Calculated properties

We ran PBE on Sc2InN3 (space group P-3m1, No. 164) and found that its heat of formation is -1.1 eV/atom. When PbCdSeTe (space group R3m, No. 160) is calculated with PBEsol, the heat of formation is -0.4 eV/atom.